Simulation summary

Calculations on Sb₂TeSe₂ (space group Pnma, orthorhombic) (temperature: 600, bands: hse06, carriers: electrons, doping: 19) with perturbation theory (r2SCAN) yield an electronic relative permittivity ε_el provided to AMSET of 16.0.

Calculations on Cu2ZnSiSe2S2 (space group C2) with perturbation theory (r2SCAN) yield an electronic relative permittivity ε_el provided to AMSET of 7.5.

Calculations on MgZn3Sb4 (space group P21) (temperature: 900, bands: hse06, carriers: holes, doping: 19) with perturbation theory (r2SCAN) yield an electronic relative permittivity ε_el provided to AMSET of 19.1.

With perturbation theory (r2SCAN), we obtain for Ge₂As₂Se (space group Cmc2₁, orthorhombic) (temperature: 600, bands: hse06, carriers: electrons, doping: 19) an electronic relative permittivity ε_el provided to AMSET of 12.1.

With perturbation theory (r2SCAN), we obtain for Ag2PdO3 (space group P63cm) an electronic relative permittivity ε_el provided to AMSET of 12.3.

With perturbation theory (r2SCAN), we obtain for Cu₂BeGeS₄ (space group I4̄2m, tetragonal) an electronic relative permittivity ε_el provided to AMSET of 7.9.

Calculations on MgSn₄Te₅ (space group C2/m, monoclinic) (temperature: 600, bands: hse06, carriers: holes, doping: 19) with perturbation theory (r2SCAN) yield an electronic relative permittivity ε_el provided to AMSET of 31.5.

With perturbation theory (r2SCAN), we obtain for BaBeSiSe₄ (space group Ama2, orthorhombic) (temperature: 300, bands: hse06, carriers: holes, doping: 19) an electronic relative permittivity ε_el provided to AMSET of 5.0.